the elementary step SiHCl3* → SiCl3* + H* on the F-precovered (5.1 per nm²) Si-terminated IrSi(011) surface, axes b < a < c (1.57 nm² cell) was studied in optB88-vdW//rev-vdW-DF2 (remark: the same calculation in rev-vdW-DF2 missed its lab check on clean surfaces' barriers; any barrier to entering the layer is left out), where its energy of the transition state relative to the gas-phase reactant equals -0.20 eV. zinc selenide (F-43m) (in tension along [111], other stresses relaxed) was studied in r2SCAN, where its true tensile stress (at 13.6% tensile strain) equals 10.3 GPa, its true tensile stress (at 15% tensile strain) equals 10.1 GPa and its true tensile stress (at 17.5% tensile strain) equals 8.68 GPa. An O atom (bonded to 1 Ga and 3 Zn at 1.89 to 2.11 Å) in amorphous Ga-Zn-O with Ga:Zn = 1:5 (defect-free, quenched sample 3) was studied in r2SCAN (remark: such values missed their lab check; a learned potential made the glass), where its quadrupole coupling C_Q of ¹⁷O equals -2.78 MHz and its field-gradient asymmetry η equals 0.62. Within HSE06, a Ga_Ge center in rutile germania (P42/mnm) (charge 0, spin 1/2, about Cs symmetry, nucleus: O with 2 Ge at 1.84 to 1.86 Å and 1 Ga at 1.95 Å, 2.75 Å from the atom with the most spin, mean of 2 alike) is found to have a principal ¹⁷O hyperfine value (smallest in size) of 1.19 MHz, a principal ¹⁷O hyperfine value (middle in size) of 1.39 MHz, a principal ¹⁷O hyperfine value (largest in size) of -10.8 MHz and a core-polarization part of the isotropic ¹⁷O hyperfine coupling of 3.11 MHz. the gas-phase ion-pair formation e⁻ + Ni(vtms)(CO)3 → Ni(vtms)(CO)2⁻ + CO⁺ + e⁻ (vtms: vinyltrimethylsilane) was studied in PBE0-D3(BJ)//ωB97X-D3(BJ) (remark: not checked against measurements; the double hybrid and the other functionals disagree), where its thermochemical threshold energy at 0 K equals 14.06 eV. The etch step (*CH2)Si(CH3)3 + HCl(g) → *CH3 + SiCl(CH3)3(g) (HCl breaking the last Si-C back bond) on α-cristobalite SiO2(101) slab terminated by 4.9 single Si–OH groups per nm² of surface (1.63 nm² cell) was studied in transition-state theory on rev-vdW-DF2//r2SCAN+rVV10 (remark: r2SCAN+rVV10 missed its lab check on barriers), where its log10 of the rate of crossing the barrier in s⁻¹ (from the gas at 1 Torr, per free site, 25 °C) equals -9.5, its log10 of the rate of crossing the barrier in s⁻¹ (from the gas at 1 Torr, per free site, 250 °C) equals -4.5, its log10 of the rate of crossing the barrier in s⁻¹ (from the gas at 1 Torr, per free site, 600 °C) equals -1.8, its log10 of the rate constant of crossing the barrier in s⁻¹ (from the adsorbed state, 25 °C) equals -3.5, its log10 of the rate constant of crossing the barrier in s⁻¹ (from the adsorbed state, 250 °C) equals 3.3 and its log10 of the rate constant of crossing the barrier in s⁻¹ (from the adsorbed state, 600 °C) equals 6.9. A surface Ru atom (bonded to 9 Ru, and to Cl and Si of the adsorbate; 1.2 Å below the adsorbate-free surface's top heavy atom) beside the adsorbed product of the step Si2Cl6 → SiCl3* + SiCl3* (SiCl3 = trichlorosilyl) on Ru(0001)-(2×2) with 0.25 ML of O in hcp sites (coverage 0.99 per nm²) was studied in RPBE ΔSCF on r2SCAN+rVV10 geometries (remark: its lab check passed, but had no case like this; the product may have lower forms), where its core-level Ru 3d5/2 binding energy (from the Fermi level, calibrated to one measured line) equals 279.78 eV and its core-level Ru 3d5/2 binding-energy shift (relative to the substrate's own line) equals -0.22 eV. A surface Zr atom (bonded to 6 O, and to C of the adsorbate; 1.4 Å below the adsorbate-free surface's top heavy atom) beside intact adsorbed GaMe3 on clean m-ZrO2(-111) (coverage 0.75 per nm²) was studied in PBEsol ΔSCF on r2SCAN+rVV10 geometries (remark: its lab check passed, but had no case like this; its calibration, in a metal, may not carry over; less sure for a transition metal in a compound), where its core-level Zr 3d5/2 binding energy (from the vacuum level of the adsorbate-free surface, calibrated to one measured line) equals 186.58 eV. Within PBEsol, the band of the C-C stretch of CH3 bonded to C (mixed with the rock of CH3 bonded to C; skeletal bend at C bonded to three C and N; the highest in wavenumber of 3 such; 4 modes per cell) at the reacting site after the step Si-H* + Mo(NtBu)2(NMe2)2 → Si-Mo(NtBu)2(NMe2)* + HNMe2 on Si(100)-(2×1), with one H on each dimer atom (1.2 nm² cell) (remark: the product may have lower forms) is found to have a mean length of the stretching bonds of 1.531 Å. Within HSE06 at r2SCAN's lattice, P on In's site next to P on In's site in zinc-blende InP (F-43m) (charge 0, C1 symmetry, local vibrational mode: the 3rd highest of 15 found about its light atoms) (remark: further local modes may be missing) is found to have a harmonic wavenumber (64-site cell, one k-point) of 393 cm-1. an interstitial C defect in the near-interface region of an Al2O3/4H-SiC(0001) stack (1.7 Å into the 4H-SiC from interface 2, the C face, (000-1), of 4H-SiC against Al2O3, bonded to 2 C at charge +2, bonded to 2 C + 1 Si at charge -2) was studied in HSE06 (remark: one site in one model; shallow levels aren't counted; includes a wider rearrangement of the stack; the defect moves or rebonds away from this site), where its stable charge with the Fermi level at the VBM of 4H-SiC equals 2 e and its stable charge with the Fermi level at the CBM of 4H-SiC equals -2 e. Cl_O in amorphous In-Ga-Zn-O (In:Ga:Zn = 2:1:2) (at an O site originally bonded to Ga at 1.94 Å, Zn at 1.98 Å, Zn at 1.99 Å, In at 2.22 Å) was studied in HISS (remark: a learned potential made the glass; not checked against measurements; one site in one model), where its Fermi level, counted upwards from the conduction band minimum, at which the ion takes two electrons and parts into a neutral O vacancy and a distant ion (charge +1) equals 0.69 eV.